Pnma PtSi(011) on I4/mmm Na2HgO2(001) by r2SCAN+rVV10 => shortest distance across 1.57 Å, interface dipole 1.57 eV
film of a-Si₀.₉Er₀.₁O₁.₆₇N₀.₁₉ on GaN by r2SCAN with hybrid band edges (remark: a learned potential made the glass; 4f levels left out) => hole barrier 0.939 eV
ML ZrSe₃ in contact with Nb₂CS₂ by r2SCAN+rVV10 => unrelaxed work of separation 0.330 J/m², spacing 3.323 Å, work function of the contact 5.612 eV, change of vacuum level on adding the sheet -0.199 eV
F-43m AlSb(110) on I-42m Cu2HgGeS4(110) by r2SCAN+rVV10 => work of separation 1.12 J/m², shortest distance across 2.26 Å, interface dipole -0.94 eV
LuRh₂(100)/ZnGeN₂(010) by r2SCAN+rVV10 => shortest distance across 1.96 Å, interface dipole -1.11 eV
I4/mmm Bi2O2Se(103) on F-43m GaP(110) by r2SCAN+rVV10 with HSE06 band edges => valence offset (film less substrate) -0.22 eV
Pna21 MgSiN2(010) on P63mc AlN(11-20) by r2SCAN+rVV10 => work of separation 4.80 J/m², shortest distance across 1.79 Å, interface dipole -0.42 eV
CoSn₂(110)/P(010) by r2SCAN+rVV10 => shortest distance across 2.19 Å, interface dipole 0.01 eV
SiO₂(001) (P4₁2₁2)/NaInS₂(10-14) heterojunction by r2SCAN+rVV10 with HSE06 band edges => valence offset (film less substrate) -2.59 eV, conduction offset (film less substrate) 2.16 eV
F-43m ZnTe(110) on Pm-3m TlBr(100) by r2SCAN+rVV10 => work of separation 0.16 J/m², shortest distance across 3.41 Å, interface dipole 0.07 eV
Co₂AlSi₂(01-11)/HfMo₂(100) by r2SCAN+rVV10 => work of separation 4.30 J/m², shortest distance across 2.38 Å, contact potential 0.87 eV
Gd on Cd2SeTe(001) by r2SCAN with HSE06 band edges (remark: this method failed a lab check: a barrier's change between two contacts on one III–V crystal; this method failed a lab check: a barrier's change between two nitrides or other such compounds on Si or Ge; 4f levels left out) => electron barrier -0.07 eV, hole barrier 1.16 eV
TaSi₂(0001)/YB₁₂(111) by r2SCAN+rVV10 => shortest distance across 2.07 Å
Ga₀.₅Al₀.₅N/AlN heterojunction, coherently strained to (0001)-oriented AlN by HSE06 with spin–orbit coupling => electron barrier from the first layer into the second 0.818 eV, theoretical first layer's gap 4.367 eV, theoretical second layer's gap 5.636 eV
MoSi2 on AlGaN2(0001) by r2SCAN meta-GGA => interface energy 2.33 J/m²
a-Al₂O₃ covered by Nb₃Pd by r2SCAN meta-GGA (remark: a learned potential made the glass) => work function of the parted electrode 3.991 eV, unrelaxed work of separation 2.235 J/m²
4H-SiC(0001) with a Zr₃Au overlayer by r2SCAN with HSE06 band edges (remark: this method failed its lab check) => electron barrier 1.13 eV, hole barrier 2.01 eV
c-BN(110) with a CaAg overlayer by r2SCAN meta-GGA => interface energy 2.92 J/m²
tetragonal YSi₂(001) on top of hexagonal ZnS(10-10) [4H polytype] by r2SCAN+rVV10 with HSE06 band edges (remark: this method failed a lab check: a barrier's change between two metals on one substrate) => electron barrier 1.78 eV, hole barrier 1.66 eV
LaRh3 on 6H-SiC(0001) by r2SCAN meta-GGA => interface energy 0.42 J/m²
MoSi₂(001) on top of NdBO₃(101) by r2SCAN+rVV10 with HSE06 band edges (remark: this method failed a lab check: a barrier's change between two metals on one substrate; 4f levels left out) => electron barrier 2.89 eV, hole barrier 3.53 eV
AlInN₂(100) [wurtzite (11-20)]/RuP₂(010) heterojunction by r2SCAN+rVV10 with HSE06 band edges => valence offset (film less substrate) -1.14 eV, conduction offset (film less substrate) 0.33 eV
Ir(111)/PbO(100) by r2SCAN+rVV10 (remark: this method failed a lab check: work of separation) => work of separation 1.22 J/m²
TaRuSb(110)/BiAlO₃(11-20) heterojunction by r2SCAN+rVV10 with HSE06 band edges => valence offset (film less substrate) 2.23 eV